DFT results

Formula  Symmetry  System  Functional  Remark  DOS within ~0.2 eV of EF [states/eV per atom]
Mg2ScSn3 (010)  Cmmm, orthorhombic  21.4 Å film  DFT-PBEsol  -  0.479
gold (0001)  R-3m, rhombohedral  4.8 Å film  rev-vdW-DF2  -  0.316
InMgPt2 (100)  I4/mmm, tetragonal  4.2 Å film  HISS  doubtful  0.365
In2ScZn  Cmcm, orthorhombic  -  DFT-r2SCAN  -  0.332
Nb2Ni2GeSi  Pmc21  (110) surface, 9.8 Å film  DFT-PBEsol  -  0.772
Co2SiZn (110)  P4/mmm, tetragonal  7.6 Å film  DFT-HSE06  -  0.340
IrY3 (100)  Pnma, orthorhombic  10.7 Å film  DFT-HSE06  -  1.051
Ba2AuCu  -  (11-20) film, about 9 Å thick  vdW-DF-cx  -  0.505
RuIr2NiAl4  P4mm  (110) surface, 6.3 Å film  DFT-r2SCAN  -  0.490
BaAsF  Cmcm  (001) surface, 6.5 Å film  DFT-PBEsol  doubtful  0.664
HfMg3Sc4 (110)  P4/mmm, tetragonal  4.5 Å film  DFT-PBEsol  -  1.326
NiRuW2 (100)  I4/mmm, tetragonal  7.6 Å film  rev-vdW-DF2  -  0.853